Calculated properties

At the HISS level, a Ga dangling bond (backed by three N) with Si in place of the Ga near the interface of SiO2 on the polar faces of GaN (0.7 Å into the GaN from interface 1, the Ga face, (0001), of GaN against SiO2) (remark: one site in one model; the same calculation in HSE06 missed its lab check) shows a Fermi level position above the GaN VBM where the stable charge state changes between +2 and +1 of 2.33 eV and a Fermi level position above the GaN VBM where the stable charge state changes between +1 and 0 of 3.49 eV.
At the r2SCAN-D4//ωB97X-D3(BJ) level, the gas-phase dissociative electron attachment e⁻ + GeH2Br2 → GeHBr2⁻ + H (remark: not checked against measurements) shows a thermodynamic threshold energy at 0 K of 0.17 eV.
At the r2SCAN+rVV10 level, the reaction Mo(CO)6 → Mo(CO)6* (between the inhibitors) at a full inhibitor layer of pyridine (bound by pyridine → C5H4N* + ½ H2; 4.6 per nm²), less one molecule per cell, on bare Mo(110) (1.54 nm² cell) (remark: not checked against measurements; the top may be a constrained point on the way into the layer) shows a TS energy relative to separated reactants of -0.55 eV.
At the RPBE//r2SCAN+rVV10 level, the etch step (*O)3Si(CF3) + HF(g) + H2O(g) → (*O)2SiF(CF3) + *OH + H2O(g) (HF breaking the Si-O back bond, with H2O as the proton's relay) on α-cristobalite SiO2(101) with 4.9 single silanols per nm² (1.63 nm² cell) (remark: r2SCAN+rVV10 missed its lab check on barriers; a lower path may exist; the saddle may be that of another motion) shows an E_act (adsorbed reactants → TS) of 1.98 eV and a barrier height relative to the separated reactants of 1.18 eV.
At the r2SCAN+rVV10//rev-vdW-DF2 level, c-CCHCH2CHCHCH/Co(0001) (remark: the same calculation in rev-vdW-DF2 missed its lab check) shows a formation energy referenced to gas-phase CH4 and H2 of 6.73 eV.
According to a mean-field microkinetic model on r2SCAN+rVV10//rev-vdW-DF2 (worse than guessing on published processes), thermal ALD of TiAl on Al-terminated γ-TiAl(110) from TiCl4, then Al(CH3)3 (doses: 10 Pa for 2 s then 100 Pa for 10 s, with 5 s purges) (remark: this model missed its lab check; saturation is unsure, as dense layers rebuild the surface; the slab's lower magnetic state isn't used; no growth of TiAl, with solid C favoured; that may be false, as this functional puts deposition too far uphill; the co-reactant alone keeps depositing its own metal) has a net number of Al atoms deposited per unit area per cycle at 400 °C of 0.52 atoms/nm² and a net number of Ti atoms deposited per unit area per cycle at 400 °C of 0.00 atoms/nm².
At the HSE06-D3(BJ)//r2SCAN+rVV10 level, the reaction [C5H7O2]* + Hf(NEtMe)4 → NEtMe* + [C5H7O2]Hf(NEtMe)3* (Hf(NEtMe)4 = tetrakis(ethylmethylamido)hafnium) at a full inhibitor layer of acetylacetone (enol) (bound by Hacac + OH* → C5H7O2* + H2O; 3.3 per nm²) on a-HfO2 with an OH site density of 6.7 sites/nm² (surface cell area 1.19 nm²) (remark: not checked against measurements; a product has no bond to the surface, and might desorb; one patch of a glass that a learned potential made) shows an adsorbed-product state energy with respect to the isolated reactants of -0.62 eV.
At the PBEsol level, ZrSiTe (space group P4/nmm) (r²SCAN geometry) (remark: without dispersion, so weakly bound layers or chains may lie too far apart) shows a product of bulk resistivity and electron mean free path for current along a, with constant mean free path of 20.6 ×10⁻¹⁶ Ω m², a product of bulk resistivity and electron mean free path for current along c, with constant mean free path of 153 ×10⁻¹⁶ Ω m² and a resistivity-mean free path product ρλ in the constant-λ approximation (from the orientationally averaged conductivity) of 29.0 ×10⁻¹⁶ Ω m².
At the r2SCAN level, an O atom (bonded to 2 In and 2 Zn at 1.94 to 2.21 Å) in indium zinc oxide (amorphous, 1 In per 3 Zn) (pristine, quenched model 4) (remark: such values missed their lab check; a learned potential made the glass) shows a ¹⁷O NMR quadrupolar coupling parameter C_Q of -0.97 MHz and a η (EFG) of 0.89.
According to ωB97X-D3(BJ), the product complex of the gas-phase ligand exchange Ru(C2H5)Cp(CO)2 + BH3 → RuHCp(CO)2 + BH2CH2CH3 (singlet) has a d(B–C) for the bond formed by the reaction of 1.60 Å and a B-C MBO (bond formed on reaction) of 1.06.
According to r2SCAN-D4//ωB97X-D3(BJ), gaseous InF(OH)2 (name: fluorodihydroxoindium) (remark: not checked against measurements) has a vertical ionisation energy (VIE) of 11.00 eV, an adiabatic ionization energy of 10.56 eV, a vertical electron affinity of 0.76 eV, an EA_ad of 1.74 eV and an anion VDE of 2.79 eV.
At the optB88-vdW//rev-vdW-DF2 level, CH3Cl adsorbed on Si-terminated MnP-type RhSi(011) (axes b < a < c) (remark: the same calculation in rev-vdW-DF2 missed its lab check) shows an adsorption energy (negative values indicate binding) of -0.47 eV and a ΔEf (vs. CH4(g), HCl(g), H2(g)) of 0.35 eV.
According to rev-vdW-DF2//r2SCAN+rVV10, the reaction Mo(PhEt)2 → C16H19Mo* + H* (by C-H scission; Mo(PhEt)2 = bis(ethylbenzene)molybdenum) at a full inhibitor layer of (dimethylamino)trimethylsilane (bound by SiMe3(NMe2) → SiC5H14N* + ½ H2; 2.0 per nm²) on bare W(110) slab (surface cell area 1.48 nm²) (remark: not checked against measurements; a structure isn't fully relaxed; other bonds change too; the inhibitors move aside, over an unknown barrier) has an adsorbed-product state energy with respect to the isolated reactants of 0.57 eV.
According to RPBE//rev-vdW-DF2, the elementary step CHNH* → CH* + NH* on Si-terminated PtSi(011) (b < a < c setting) has a barrier height from the adsorbed reactant to the transition state of 2.17 eV.
At the scalar-relativistic Hartree-Fock level, a pair of neutral Mg and P atoms in vacuum (lowest electronic state found, relative to the separated-atom limit) (remark: not checked against measurements) shows a pair potential V(r) at r = 0.125 Å of 9291.5 eV, a pair potential V(r) at r = 0.15 Å of 6851.4 eV, a pair potential V(r) at r = 0.2 Å of 4035.6 eV, a pair potential V(r) at r = 0.25 Å of 2540.0 eV, a pair potential V(r) at r = 0.3 Å of 1692.2 eV and a pair potential V(r) at r = 0.35 Å of 1188.6 eV.
At the r2SCAN+rVV10 level, perovskite SrTiO3 with 3 Ba for Sr in 4 formula units (lowest arrangement found, (111) film at -2% biaxial strain, space group Pm, pseudocubic axes a ≤ b ≤ c) (remark: not checked against measurements; functionals disagree on how polar it is; for one orientation of the dopants; omits the quantum motion that keeps real SrTiO3 non-polar; includes local shifts around the defects) shows an avg. Ti polar shift ∥ a of 0.069 Å, an average Ti polar off-centering along b of 0.072 Å and a polar displacement parallel to c averaged over titanium sites of 0.072 Å.